Simulation summary

1. HfZr4C5 in C2/m: TM mean density of states in a window of roughly ±0.4 eV centred on EF 0.158 states/eV per atom
2. NbPd2 in Immm, (010) surface, 9.8 Å film: HSE03 (remark: doubtful: it includes the strain energy of another functional's geometry) γ_surf 2.40 J m-2